Simulation summary

Ni4GeAs (No. 62)
functional: r2SCAN meta-GGA
G-modulus: 38 GPa
elastic modulus (E): 106 GPa

ThYLa2N4 (No. 74)
functional: r2SCAN meta-GGA
G-modulus: 86 GPa
elastic modulus (E): 216 GPa

Ti3KN4 (No. 166)
functional: GGA-PBEsol
G-modulus: 119 GPa
elastic modulus (E): 294 GPa

Ba3PdV4P8O32 (No. 1)
functional: r2SCAN+U
G-modulus: 38 GPa
elastic modulus (E): 93 GPa

SrBa2Cs2O4 (No. 164)
functional: r2SCAN+rVV10
G-modulus: 14 GPa
elastic modulus (E): 38 GPa

Zr2LaN3 (No. 71)
functional: GGA-PBEsol
G-modulus: 99 GPa
elastic modulus (E): 252 GPa

LaTiSbO6 (P2/c)
functional: r2SCAN meta-GGA
G-modulus: 53 GPa
elastic modulus (E): 141 GPa

K3Cu3Nb2O2Te6 (I213)
functional: r2SCAN meta-GGA
G-modulus: 7 GPa
elastic modulus (E): 20 GPa

Sn2GeI6 (No. 70)
functional: r2SCAN+rVV10
G-modulus: 7 GPa
elastic modulus (E): 19 GPa

Au3Cu4PbO12 (No. 204)
functional: r2SCAN+U
G-modulus: 83 GPa
elastic modulus (E): 217 GPa

Al12Zr (No. 148)
functional: r2SCAN meta-GGA
G-modulus: 33 GPa
elastic modulus (E): 90 GPa

PbScIn5Hf(BO3)8 (R3)
functional: r2SCAN meta-GGA
G-modulus: 62 GPa
elastic modulus (E): 163 GPa

NaTaS2 (P-6m2)
functional: r2SCAN meta-GGA
G-modulus: 51 GPa
elastic modulus (E): 129 GPa

Al3InMg2Te4Se4 (No. 3)
functional: r2SCAN+rVV10
G-modulus: 18 GPa
elastic modulus (E): 46 GPa

CuZn14Ga3Al6TaV7N32 (P1)
functional: r2SCAN meta-GGA
G-modulus: 79 GPa
elastic modulus (E): 206 GPa

Zn3PtYSr2K (No. 8)
functional: r2SCAN+rVV10
G-modulus: 8 GPa
elastic modulus (E): 21 GPa

AgY2KO5 (No. 127)
functional: r2SCAN meta-GGA
G-modulus: 56 GPa
elastic modulus (E): 147 GPa

VZnBiSrO6 (No. 62)
functional: r2SCAN meta-GGA
G-modulus: 30 GPa
elastic modulus (E): 79 GPa

InS (Cm)
functional: GGA-PBEsol
G-modulus: 14 GPa
elastic modulus (E): 34 GPa

(CH4)2(S6) (No. 147)
functional: r2SCAN+rVV10
G-modulus: 4 GPa
elastic modulus (E): 10 GPa

CaMgTeSe (R3m)
functional: r2SCAN+rVV10
G-modulus: 32 GPa
elastic modulus (E): 80 GPa

lead(IV) oxide (No. 141)
functional: r2SCAN meta-GGA
G-modulus: 26 GPa
elastic modulus (E): 72 GPa

Mg4As2Te (No. 166)
functional: r2SCAN meta-GGA
G-modulus: 13 GPa
elastic modulus (E): 35 GPa

Be3ZnO4 (No. 121)
functional: r2SCAN meta-GGA
G-modulus: 115 GPa
elastic modulus (E): 289 GPa

Rh3ReW2 (No. 51)
functional: r2SCAN meta-GGA
G-modulus: 175 GPa
elastic modulus (E): 445 GPa

NiNb5Ge3 (No. 193)
functional: r2SCAN meta-GGA
G-modulus: 109 GPa
elastic modulus (E): 275 GPa

RbMn7Ge2 (Cmcm)
functional: r2SCAN meta-GGA
G-modulus: 23 GPa
elastic modulus (E): 55 GPa

ReW5KAsTe7 (No. 1)
functional: r2SCAN meta-GGA
G-modulus: 22 GPa
elastic modulus (E): 56 GPa

IrLaO5 (No. 2)
functional: r2SCAN meta-GGA
G-modulus: 31 GPa
elastic modulus (E): 81 GPa

ScBiO4 (No. 109)
functional: r2SCAN meta-GGA
G-modulus: 75 GPa
elastic modulus (E): 196 GPa

Bi8Se9 (No. 166)
functional: r2SCAN+rVV10
G-modulus: 20 GPa
elastic modulus (E): 50 GPa

HfCu2I6 (No. 14)
functional: r2SCAN+rVV10
G-modulus: 8 GPa
elastic modulus (E): 19 GPa